DFT results

When Li2MgSi4Se2S2 in P-3m1 is calculated with r²SCAN+rVV10 with independent particles and HSE06's gap, where absorption reaches 1 per μm (remark: 0.39 eV above the gap), the photon energy at which the absorption coefficient reaches 1 μm⁻¹ is 1.85 eV.
When BaSrSn in Pnma is calculated with HSE06, the calculated minimum direct band gap is 0.46 eV and the calculated energy gap including spin-orbit interaction is 0.44 eV.